* LaSeO3F [P-1]: GGA-PBEsol lowest Γ-point phonon frequency excluding acoustic modes (imaginary reported as negative) 36.42 cm^-1, ε_∞ (isotropic average) 2.995, n_avg (long-wavelength limit, mean over directions) 1.731
* Sr₂PtAl [R3m]: MACE-MPA-0 (machine-learned potential) lowest Γ-point phonon frequency excluding acoustic modes (imaginary reported as negative) 74.21 cm^-1
* Sc₂HfIr₂ [P3̄m1]: GGA-PBEsol lowest Γ-point phonon frequency excluding acoustic modes (imaginary reported as negative) 122.2 cm^-1
* La₂GaFeO₆ [R3̄]: GGA-PBEsol (remark: not the ground state) lowest Γ-point phonon frequency excluding acoustic modes (imaginary reported as negative) -34.21 cm^-1
* Be₃CdTe₄ [P4̄3m], in the unit cell of Be₃ZnTe₄: HSE lowest Γ-point phonon frequency excluding acoustic modes (imaginary reported as negative) 64.58 cm^-1
* Ba2Au [P-3m1], +1.5% shear strain between [11-20] and [0001]: HSE lowest Γ-point phonon frequency excluding acoustic modes (imaginary reported as negative) 56.61 cm^-1
* MgTi₂Cr [P4/mmm]: N12 lowest Γ-point phonon frequency excluding acoustic modes (imaginary reported as negative) 105.3 cm^-1
* ordered Ta₀.₅Nb₀.₅SiC₂ [P3m1]: HSE12s lowest Γ-point phonon frequency excluding acoustic modes (imaginary reported as negative) 74.05 cm^-1